Simulation summary

With PBE+D3(BJ), we obtain for a neutral Al vacancy (next to 3 As and 1 P) in Al2PAs (space group R3m) (under +1% of biaxial strain in the (0001) plane ({111} on the underlying cubic axes), 64-atom cell) (remark: doubtful: the moment doesn't fit the electron count, so bands are partly filled on this k-mesh) a total spin moment ms of the cell of 1.5 μ_B and a highest spin magnetic moment among all atomic sites of 0.169 μ_B.

With DFT-PBEsol, we obtain for a neutral boron vacancy defect in BSbO₄ (space group I4̄, #82) (24 atoms/cell) (remark: doubtful: two programs disagree under PBEsol) a total spin moment ms of the cell of 3 μ_B and a highest spin magnetic moment among all atomic sites of 0.465 μ_B.

With DFT-r2SCAN, we obtain for antimony incorporated on the silicon sublattice in zircon-type hafnium silicate (1 of 8 replaced) a total spin moment ms of the cell of 1 μ_B and a highest spin magnetic moment among all atomic sites of 0.136 μ_B.

With DFT (LDA), we obtain for cobalt incorporated on the copper sublattice in Cu₃Sn (space group P6₃/mmc, #194) (5.56% Co-doped) (remark: doubtful) a total spin moment ms of the cell of 0.002 μ_B and a highest spin magnetic moment among all atomic sites of 0.001 μ_B.

With DFT-PBE, we obtain for aluminum incorporated on the tin sublattice (site 1 of 2) in SnGeSiN₄ (space group Pm, #6) (1 of 4 replaced) (remark: doubtful: the moment doesn't fit the electron count, so bands are partly filled on this k-mesh) a total spin moment ms of the cell of 0.694 μ_B and a highest spin magnetic moment among all atomic sites of 0.130 μ_B.

Calculations on a neutral aluminum vacancy defect in Ga₅Al₂Sb₇ (space group Imm2, #44) (28 atoms/cell) with optB88-vdW (remark: doubtful) yield a total spin moment ms of the cell of 0.001 μ_B and a highest spin magnetic moment among all atomic sites of 0.000 μ_B.

With vdW-DF-C09, we obtain for a neutral zinc vacancy defect (site 3 of 3) in ordered Mg₀.₂Hg₀.₂Zn₀.₆S (space group Cm, #8) (30 atoms/cell) (remark: doubtful: the moment doesn't fit the electron count, so bands are partly filled on this k-mesh) a total spin moment ms of the cell of 0.990 μ_B and a highest spin magnetic moment among all atomic sites of 0.284 μ_B.

With PBE+D3, we obtain for a neutral N vacancy (site 8 of 8) in SiGe5N8 (space group Pm) (28-atom cell) (remark: doubtful) a total spin moment ms of the cell of 0.497 μ_B and a highest spin magnetic moment among all atomic sites of 0.249 μ_B.

Calculations on a neutral magnesium vacancy defect (site 2 of 4) in Mg₆O₅S (space group P2/m, #10) (24 atoms/cell) with DFT-PBEsol (remark: doubtful: the moment doesn't fit the electron count, so bands are partly filled on this k-mesh) yield a total spin moment ms of the cell of 0.875 μ_B and a highest spin magnetic moment among all atomic sites of 0.290 μ_B.

Calculations on selenium incorporated on the chlorine sublattice in Rb₂Cs₂PCl (space group R3̄m, #166) (1 of 4 replaced) with DFT-HSE06 yield a total spin moment ms of the cell of 1 μ_B and a highest spin magnetic moment among all atomic sites of 0.136 μ_B.

With DFT-HSE06, we obtain for Si substituting for In (next to 1 In and 3 Se) in In2SeS (space group P-6m2) (under +0.8% of biaxial strain in the (0001) plane, 25% Si) (remark: doubtful) a total spin moment ms of the cell of 0.040 μ_B and a highest spin magnetic moment among all atomic sites of 0.012 μ_B.

With DFT-PBEsol, we obtain for lanthanum incorporated on the zirconium sublattice (site 1 of 2) in ordered Hf₀.₂₅Zr₀.₇₅O₂ (space group P4̄m2, #115) (16.7% La-doped) (remark: doubtful) a total spin moment ms of the cell of 0.074 μ_B and a highest spin magnetic moment among all atomic sites of 0.006 μ_B.

Calculations on nitrogen incorporated on the oxygen sublattice (site 4 of 4) in Mg₄Zn₃O₇ (space group C2/m, #12) (1 of 21 replaced) with DFT-r2SCAN yield a total spin moment ms of the cell of 1 μ_B and a highest spin magnetic moment among all atomic sites of 0.388 μ_B.

With DFT-PBE, we obtain for nitrogen incorporated on the oxygen sublattice (next to 2 Hf) in ordered Hf₀.₅Zr₀.₅O₂ (space group P4̄m2, #115) (-1% equibiaxial strain parallel to (001), N doping level 25%) (remark: doubtful: the moment doesn't fit the electron count, so bands are partly filled on this k-mesh) a total spin moment ms of the cell of 0.545 μ_B and a highest spin magnetic moment among all atomic sites of 0.244 μ_B.

With DFT (LDA), we obtain for copper incorporated on the zinc sublattice in ZnSiO₃ (zinc metasilicate) (space group R32, #155) (1 of 8 replaced) a total spin moment ms of the cell of 1 μ_B and a highest spin magnetic moment among all atomic sites of 0.588 μ_B.

Calculations on a neutral tellurium-on-indium antisite (5-fold site) in a sheet of ordered InAlSe₁.₅Te₁.₅ (20 atoms/cell) with HSEsol (remark: doubtful: a missing or small moment may come from starting with too little spin, or none) yield a total spin moment ms of the cell of 0.000 μ_B and a highest spin magnetic moment among all atomic sites of 0.000 μ_B.

With DFT-PBE, we obtain for carbon incorporated on the nitrogen sublattice (site 4 of 8) in GeSi₂N₄ (space group Pm, #6) (6.25% C-doped) a total spin moment ms of the cell of 1 μ_B and a highest spin magnetic moment among all atomic sites of 0.700 μ_B.

Calculations on S substituting for P (site 1 of 3) in GaAl5P3As3 (space group P3m1) (1 in 9) with DFT-PBEsol (remark: doubtful) yield a total spin moment ms of the cell of 0.492 μ_B and a highest spin magnetic moment among all atomic sites of 0.013 μ_B.

With DFT (LDA), we obtain for aluminum incorporated on the cadmium sublattice in CdMnTi₂O₆ (space group Pc, #7) (1 of 4 replaced) (remark: not the ground state; doubtful: the moment doesn't fit the electron count, so bands are partly filled on this k-mesh) a total spin moment ms of the cell of 19.64 μ_B and a highest spin magnetic moment among all atomic sites of 4.649 μ_B.

With WC, we obtain for carbon incorporated on the nitrogen sublattice (site 1 of 2) in β-silicon nitride (1 of 16 replaced) a total spin moment ms of the cell of 1 μ_B and a highest spin magnetic moment among all atomic sites of 0.523 μ_B.

Calculations on a neutral silver-on-barium antisite in Ba₂NaAgCu₂O₄ (space group P1̄, #2) (30 atoms/cell) with DFT-PBE yield a total spin moment ms of the cell of 0.979 μ_B and a highest spin magnetic moment among all atomic sites of 0.155 μ_B.

With DFT-PBEsol, we obtain for a neutral oxygen vacancy defect in rutile (titanium dioxide) (24 atoms/cell) (remark: doubtful: the moment doesn't fit the electron count, so bands are partly filled on this k-mesh) a total spin moment ms of the cell of 1.573 μ_B and a highest spin magnetic moment among all atomic sites of 0.268 μ_B.

Calculations on a neutral indium vacancy defect (site 5 of 5) in In₅BN₄P₂ (space group P3m1, #156) (36 atoms/cell) with DFT-PBEsol (remark: doubtful: the moment doesn't fit the electron count, so bands are partly filled on this k-mesh) yield a total spin moment ms of the cell of 1.553 μ_B and a highest spin magnetic moment among all atomic sites of 0.292 μ_B.

With DFT-PBEsol, we obtain for iron incorporated on the cadmium sublattice in CdCr₂S₄ (cadmium chromium sulfide) (space group I4₁/amd, #141) (1 of 4 replaced) a total spin moment ms of the cell of 28 μ_B and a highest spin magnetic moment among all atomic sites of 3.059 μ_B.